Calculated properties

Q: What does HSE06 give for Hf-site Ni (NiHf) in hafnon (HfSiO4) (charge-state-specific ground-state geometry) (remark: not checked against measurements)?
A: The charge-state transition level (−2/−1) referenced to the VBM is 1.65 eV, the pressure coefficient of the (-1/-2) transition level relative to the valence band maximum is 36 meV/GPa and the pressure coefficient of EC − ε(-1/-2) is -11 meV/GPa.

Q: What does rev-vdW-DF2 give for an adatom of Ti on free-standing puckered monolayer SnSe (remark: the same atoms are lower as another defect; an unsure charge correction; such values missed their lab check)?
A: The charge-state transition level (+1/+2) referenced to the VBM is -0.01 eV, the charge-state transition level (+1/+2) under the CBM is 1.03 eV and the position of the +2/+1 defect transition level relative to E_vac is -4.55 eV.

Q: What does HSE06 give for interstitial Au in Pb2ZrTiO6 (R3m) (remark: a lower state may be missing; spin-orbit coupling matters here, and is left out; less sure for a partly filled d or f shell; the host's gap is unsure; this method missed its lab check)?
A: The charge-state transition level (+1/+3) referenced to the VBM is 1.67 eV, the charge-state transition level (+1/+3) under the CBM is 2.25 eV, the charge-state transition level (−1/+1) referenced to the VBM is 2.82 eV and the charge-state transition level (−1/+1) under the CBM is 1.10 eV.

Q: What does DD-r2SCAN give for Ga on Si's site next to interstitial F in 4H-SiC (P63mc) (in its lowest form at each charge) (remark: the pair may not be bound; its two charges lie on unlike sites or axes; not checked against measurements)?
A: The charge-state transition level (−2/0) referenced to the VBM is 1.45 eV, the pressure coefficient of the (0/-2) transition level relative to the valence band maximum is -2 meV/GPa and the pressure coefficient of EC − ε(0/-2) is 5 meV/GPa.

Q: What does DD-r2SCAN give for Si on Al's site next to a vacancy of O in rhombohedral LaAlO3 (R-3c) (in its lowest form at each charge) (remark: the pair may not be bound; not checked against measurements)?
A: The charge-state transition level (+1/+2) referenced to the VBM is 4.26 eV.

Task: estimate the HSE06 result for Si-site Sn neighboring a H interstitial defect (Sn_Si–H_i) in low quartz (SiO2) (charge-state-specific ground-state geometry) (remark: not checked against measurements).
Answer: charge-state transition level (−1/0) referenced to the VBM 4.29 eV

Task: estimate the HISS result for O-site N (NO) in ZrSiO4 (I4_1/amd) (total spin moment of 1 μB in the +2 charge state and 0 μB in the +1 charge state, with a metastable structure in the +2 charge state) (remark: one charge is never the lowest (negative U); the same atoms are lower as another defect; this method missed its lab check).
Answer: charge-state transition level (+1/+2) referenced to the VBM 1.60 eV and charge-state transition level (+1/+2) under the CBM 5.82 eV

Task: estimate the DD-r2SCAN result for Os on Ga's site in zinc-blende GaAs (F-43m) (in its lowest form at each charge).
Answer: charge-state transition level (0/+1) referenced to the VBM 0.83 eV, pressure coefficient of the (+1/0) transition level relative to the valence band maximum -6 meV/GPa and pressure coefficient of EC − ε(+1/0) 119 meV/GPa

Task: estimate the HISS result for Zr-site Ba (BaZr) in monoclinic ZrO2 (P2_1/c) (total magnetic moment 1 μB for q = -1 and 0 μB for q = -2) (remark: one charge is never the lowest (negative U); this method missed its lab check).
Answer: charge-state transition level (−2/−1) referenced to the VBM 1.94 eV and charge-state transition level (−2/−1) under the CBM 4.20 eV

Task: estimate the HSE06 result for a Ru interstitial defect (Ru_i) in orthorhombic perovskite PbZrO3 (Pbam) (remark: a lower state may be missing; less sure for a partly filled d or f shell; the host's gap is unsure; this method missed its lab check).
Answer: charge-state transition level (0/+1) referenced to the VBM 2.64 eV, charge-state transition level (0/+1) under the CBM 1.28 eV, charge-state transition level (−2/0) referenced to the VBM 3.26 eV and charge-state transition level (−2/0) under the CBM 0.66 eV

Q: What does r2SCAN give for C on O's site next to C on O's site in α-Al2O3 (R-3c) (in its lowest form at each charge) (remark: not checked against measurements)?
A: The charge-state transition level (+1/+2) referenced to the VBM is 2.77 eV, the pressure coefficient of the (+2/+1) transition level relative to the valence band maximum is -8 meV/GPa and the pressure coefficient of EC − ε(+2/+1) is 58 meV/GPa.

Task: estimate the HSE06 result for Al-site Ge neighboring Al-site Hf (GeAl–HfAl) in AlN (charge-state-specific ground-state geometry) (remark: not checked against measurements).
Answer: charge-state transition level (−2/−1) referenced to the VBM 5.33 eV, pressure coefficient of the (-1/-2) transition level relative to the valence band maximum 14 meV/GPa and pressure coefficient of EC − ε(-1/-2) 30 meV/GPa

Q: What does r2SCAN+rVV10 on r2SCAN geometries give for amorphous Si4O5N2 with one added Co atom (ground-state site in each structural model, averaged over models) (remark: not checked against measurements; a learned potential made the glass; charge or spin leaves the guest in some cells; inside a band)?
A: The charge-state transition level (+2/+3) referenced to the VBM is -1.16 eV.

Q: What does DD-RSH-CAM give for an Au interstitial defect (Au_i) in Mg3CdTe4 (P-43m) (alloy with ordered site occupancies) (remark: a lower state may be missing; spin-orbit coupling matters here, and is left out; less sure for a partly filled d or f shell; this method missed its lab check)?
A: The charge-state transition level (−1/+1) referenced to the VBM is 2.48 eV and the charge-state transition level (−1/+1) under the CBM is 0.88 eV.

Q: What does r2SCAN give for amorphous ZnSnO3 with one added Co atom (ground-state site in each structural model, averaged over models) (remark: not checked against measurements; a learned potential made the glass; charge or spin leaves the guest in some cells)?
A: The charge-state transition level (+2/+3) referenced to the VBM is 0.56 eV.

Task: estimate the r2SCAN with HSE06 band edges result for Te-site vanadium in α-TeO2 (P4_12_12) (remark: less sure for a partly filled d or f shell; a charge may not be stable; the host's gap may be too narrow; this method missed its lab check).
Answer: charge-state transition level (−2/−1) referenced to the VBM 3.12 eV, charge-state transition level (−2/−1) under the CBM 1.04 eV, charge-state transition level (−3/−2) referenced to the VBM 3.19 eV and charge-state transition level (−3/−2) under the CBM 0.98 eV

Q: What does G0W0@r2SCAN + r2SCAN relaxation energies give for a Mo interstitial defect (Mo_i) in Al8SbAs7 (F-43m) (alloy with ordered site occupancies) (remark: a lower state may be missing; less sure for a partly filled d or f shell; not converged with the cell's size; not checked against measurements)?
A: The charge-state transition level (0/+1) referenced to the VBM is 1.06 eV.

Task: estimate the HSE06 result for Zn-site Cu neighboring O-site N (CuZn–NO) in ZnO (charge-state-specific ground-state geometry) (remark: not checked against measurements).
Answer: charge-state transition level (0/+2) referenced to the VBM 0.83 eV, pressure coefficient of the (+2/0) transition level relative to the valence band maximum -57 meV/GPa and pressure coefficient of EC − ε(+2/0) 73 meV/GPa

Q: What does r2SCAN+rVV10 with HSE06 band edges give for Ge-site Re (ReGe) in cristobalite-like GeSe2 (I-42d) (remark: spin-orbit coupling matters here, and is left out; less sure for a partly filled d or f shell)?
A: The charge-state transition level (0/+1) referenced to the VBM is 0.88 eV and the charge-state transition level (0/+1) under the CBM is 1.50 eV.

Task: estimate the HSE06 result for Al-site Ni (NiAl) in GaAl3P4 (P-43m) (alloy with ordered site occupancies) (remark: less sure for a partly filled d or f shell; a charge may not be stable; this method missed its lab check).
Answer: charge-state transition level (−2/−1) referenced to the VBM 2.12 eV and charge-state transition level (−2/−1) under the CBM 0.18 eV

Q: What does HSE06 give for Mg-site P (PMg) in MgZn7Se8 (F-43m) (alloy with ordered site occupancies) (remark: a charge may not be stable; the host's gap may be too narrow)?
A: The charge-state transition level (+2/+3) referenced to the VBM is 0.51 eV, the charge-state transition level (+2/+3) under the CBM is 1.99 eV, the charge-state transition level (+1/+2) referenced to the VBM is 0.57 eV and the charge-state transition level (+1/+2) under the CBM is 1.92 eV.

Q: What does DD-r2SCAN give for N-site As neighboring Ga-site Mg (AsN–MgGa) in GaN (charge-state-specific ground-state geometry) (remark: the pair may not be bound; not checked against measurements)?
A: The charge-state transition level (−1/0) referenced to the VBM is 1.54 eV, the pressure coefficient of the (0/-1) transition level relative to the valence band maximum is 4 meV/GPa and the pressure coefficient of EC − ε(0/-1) is 33 meV/GPa.

Q: What does DD-RSH-CAM give for Zn-site Sb (SbZn) in MgZnSe2 (P-4m2) (alloy with ordered site occupancies)?
A: The charge-state transition level (+2/+3) referenced to the VBM is 0.49 eV, the charge-state transition level (+2/+3) under the CBM is 3.26 eV, the charge-state transition level (+1/+2) referenced to the VBM is 0.96 eV, the charge-state transition level (+1/+2) under the CBM is 2.79 eV, the charge-state transition level (0/+1) referenced to the VBM is 2.45 eV and the charge-state transition level (0/+1) under the CBM is 1.30 eV.

Q: What does r2SCAN+rVV10 give for an adatom of Al on free-standing puckered monolayer GeS (remark: the same atoms are lower as another defect; such values missed their lab check)?
A: The charge-state transition level (0/+1) referenced to the VBM is 1.21 eV, the charge-state transition level (0/+1) under the CBM is 0.77 eV, the position of the +1/0 defect transition level relative to E_vac is -4.12 eV, the charge-state transition level (−1/0) referenced to the VBM is 1.45 eV, the charge-state transition level (−1/0) under the CBM is 0.53 eV and the position of the 0/-1 defect transition level relative to E_vac is -3.89 eV.

Task: estimate the HSE06 result for La on Hf's site next to Mg on Hf's site in HfO2 (Pca21) (in its lowest form at each charge) (remark: the pair may not be bound; not checked against measurements).
Answer: charge-state transition level (−3/−1) referenced to the VBM 1.76 eV, pressure coefficient of the (-1/-3) transition level relative to the valence band maximum 13 meV/GPa and pressure coefficient of EC − ε(-1/-3) -5 meV/GPa

Q: What does DD-RSH-CAM give for interstitial As in zinc-blende GaP (F-43m) (remark: a lower state may be missing; the guest may have taken a host atom's site; this method missed its lab check)?
A: The charge-state transition level (0/+1) referenced to the VBM is 0.79 eV and the charge-state transition level (0/+1) under the CBM is 1.53 eV.

Task: estimate the HSE06 result for Mg-site Ti (TiMg) in MgO (total magnetic moment 0 μB for q = +2 and 1 μB for q = +1).
Answer: charge-state transition level (+1/+2) referenced to the VBM 3.07 eV and charge-state transition level (+1/+2) under the CBM 3.47 eV

Task: estimate the r2SCAN+rVV10 with HSE06 band edges + a hydrogenic model with r2SCAN's band mass result for a K interstitial defect (K_i) in wurtzite CdS (remark: a lower state may be missing).
Answer: charge-state transition level (0/+1) referenced to the VBM 2.20 eV and charge-state transition level (0/+1) under the CBM 0.03 eV

Task: estimate the HSE06 result for O-site F (FO) in α-BeO (total spin moment of 1 μB in the -2 charge state and 0 μB in the -3 charge state, with a metastable structure in the -2 charge state) (remark: it has rearranged away from the named sites; one charge is never the lowest (negative U)).
Answer: charge-state transition level (−3/−2) referenced to the VBM 8.23 eV and charge-state transition level (−3/−2) under the CBM 1.33 eV

Q: What does DD-RSH-CAM give for Pd on Si's site in Si2CN4 (Aea2) (remark: less sure for a partly filled d or f shell)?
A: The charge-state transition level (0/+1) referenced to the VBM is 1.15 eV, the charge-state transition level (0/+1) under the CBM is 6.31 eV, the charge-state transition level (−1/0) referenced to the VBM is 2.02 eV, the charge-state transition level (−1/0) under the CBM is 5.44 eV, the charge-state transition level (−2/−1) referenced to the VBM is 3.43 eV and the charge-state transition level (−2/−1) under the CBM is 4.03 eV.

Q: What does G0W0@r2SCAN + r2SCAN relaxation energies give for a Pd interstitial defect (Pd_i) in YAG (Y3Al5O12) (remark: a lower state may be missing; less sure for a partly filled d or f shell; an unsure finite-size correction; the carriers may be the host's own; a charge may not be stable; the host's gap may be too narrow; not converged with the cell's size; not checked against measurements)?
A: The charge-state transition level (+3/+4) referenced to the VBM is 0.94 eV.

Q: What does r2SCAN with HSE06 band edges give for interstitial Mo in cubic Sc2O3 (Ia-3) (remark: a lower state may be missing; less sure for a partly filled d or f shell; an unsure finite-size correction; the host's gap may be too narrow)?
A: The charge-state transition level (+1/+3) referenced to the VBM is 2.89 eV and the charge-state transition level (+1/+3) under the CBM is 2.80 eV.